1. zinc-blende ZnSe [F-43m], -0.5% uniaxial strain along [110]: DFT (PBEsol) total energy per atom referenced to zero strain 0.173 meV per atom, stress along the uniaxial loading direction (positive for tension) -0.399 GPa
2. Hg2Mg4SeTe5 [P3m1], -1.6% [11-20] uniaxial strain: DFT (PBEsol) total energy per atom referenced to zero strain 0.807 meV per atom, stress along the uniaxial loading direction (positive for tension) -0.514 GPa